DFT results

HSE run on interstitial oxygen near the interface between SiO₂ and Si(110), d = 4.8 Å from interface 1 into a-SiO₂, bonding: 2 Si (q = 0), 2 Si (q = -2) (remark: one site in one model; a metastable level; the defect moves or rebonds away from this site; its depth differs with its charge; this method missed its lab check) finished: (0/-1) charge transition level above the Si VBM = 0.87 eV, thermodynamic transition level (0/-1), energy below the conduction band minimum of Si = 0.26 eV, trap energy ET − EV for the 0/-1 transition, with respect to the a-SiO₂ valence band = 4.46 eV, CTL (0/-1) depth below the a-SiO₂ CBM = 3.01 eV
r²SCAN run on O vacancy near an interface of the HfO₂/SiO₂/Si(001) stack, interface 3 (2nd SiO₂/HfO₂) + 4.6 Å into a-HfO₂, site with 3 bonded Hf (remark: one site in one model; includes a wider rearrangement of the stack; not converged with the cell's size; a lower structure may be missing; the same calculation in HSE06 missed its lab check) finished: (+2/0) charge transition level above the Si VBM = 0.52 eV
HISS run on O vacancy with added 2 H near the interface of Hf0.5Zr0.5O2/SiO2 on Si(001), 0.1 Å into the amorphous SiO2 from interface 2, the first interface of SiO2 with Hf0.5Zr0.5O2 (remark: one site in one model; the same calculation in HSE06 missed its lab check) finished: (+2/0) charge transition level above the Si VBM = 0.52 eV
TASK run on N_2O≡Si• dangling bond with added S, near the Si₄O₅N₂/Si(001) interface, 4.1 angstroms inside the Si₄O₅N₂ (amorphous) from interface 1 (remark: one site in one model; one charge is only metastable; a lower structure may be missing; the passivant also bonds to other atoms; its rebonding leaves an atom further out short of a bond; the same calculation in HSE06 missed its lab check) finished: (+1/-1) charge transition level above the Si VBM = -0.03 eV